crystal & system & method & remark & lowest formation energy of an interfacial Cu vacancy (against bulk Cu) [eV] & lowest formation energy of an interfacial Cu interstitial (against bulk Cu) [eV] \\
\hline
coherent interface of Cu(111) with two sheets of h-BN & coincidence-site match of 1:1 surface cells, θ = 0°, BN strain 0.7%, 0.7% & r2SCAN+rVV10 & an idealized interface & 0.94 & 1.25 \\